* BaSrLa2CoTe2O12 (R3, rhombohedral): DFT-PBEsol bulk modulus K 109 GPa
* Y6AsPSb4 (Cmmm): CHGNet 0.3.0 (machine-learned potential) bulk modulus K 50 GPa
* BaSrPdAg (C2, monoclinic): DFT (r2SCAN) bulk modulus K 32 GPa
* Cd2HgSSe2 (I-4m2): Stillinger-Weber (force field) bulk modulus K 55 GPa
* Cu4HfZrTe6 (Cm, monoclinic): MACE-MPA-0 (machine-learned potential) bulk modulus K 31 GPa
* MgCd2Zn3O6 (P31m, trigonal): SevenNet-0 (machine-learned potential) bulk modulus K 114 GPa
* CuFeCoGe2 (Pmma, orthorhombic): SevenNet-0 (machine-learned potential) bulk modulus K 134 GPa
* ZnReF6 (R-3, rhombohedral): DFT-PBEsol bulk modulus K 23 GPa